Computed values

the reaction CHC* + O* → C2* + OH* on Ru(10-11) by optB88-vdW//rev-vdW-DF2 (remark: the same calculation in rev-vdW-DF2 missed its lab check) → energy barrier measured from the isolated adsorbed reactants 1.55 eV